MgV2O6 (P-31m) | vdW-DF-cx | calculated VBM–CBM gap: 1.65 eV
Mn$_2$Fe$_3$Rh$_2$Ni$_3$ (#123) | PBEsol | calculated VBM–CBM gap: 0.00 eV
Pb2TeS (P4/mmm) | HSE06 | calculated VBM–CBM gap: 0.47 eV
C$_{10}$H$_6$S$_2$ (#2), under an applied pressure of 2 GPa | r2SCAN | calculated VBM–CBM gap: 2.32 eV
LaCuAuSn$_2$ (#119) | vdW-DF3-opt1 | calculated VBM–CBM gap: 0.00 eV
SrMoS3 (Pm-3m), at 1.5 GPa | HSE06 | calculated VBM–CBM gap: 0.00 eV
Sr$_2$Fe$_2$BiAsN (#8) | HSE06 | calculated VBM–CBM gap: 0.00 eV
CoPt$_3$Ni$_4$ (#44), biaxially strained by +2% in the (100) plane | HISS | calculated VBM–CBM gap: 0.00 eV
Li$_2$SiO$_3$ (#36), under uniaxial strain of +3.6% in the [010] direction | PBEsol | calculated VBM–CBM gap: 5.03 eV
LuCuCoP2 (I-4m2), on the lattice of LaCuCoP2 | HSE06 | calculated VBM–CBM gap: 0.00 eV
Mo3AsP2 (R32), R32 order with 42% unlike pairs | LAK | calculated VBM–CBM gap: 0.00 eV
NiAlCl$_6$ (#12), biaxially strained by +3% in the (100) plane | HSE06 | calculated VBM–CBM gap: 0.89 eV